Computed values

We ran r²SCAN on a free-standing 1.12 nm thick (110) film of W (Im-3m) (5 atomic layers, with 7 F atoms/nm² adsorbed in an ordered layer on the top face) (remark: not checked against measurements) and found that its adsorption energy per F atom relative to ½ F₂ (negative = bound, no ZPE) is -4.10 eV.